DFT results

Formula, Space group, Theory, Average bond length from Br to its 2 closest atoms [Å], Average bond length from Cl to its 2 closest atoms [Å]
ordered CdBr2.5Cl0.5, "C2, no. 5", DFT-PBEsol, 2.578, 2.481
BrClH2Na4O2, "Pm, no. 6", DFT-r2SCAN, 2.716, 2.740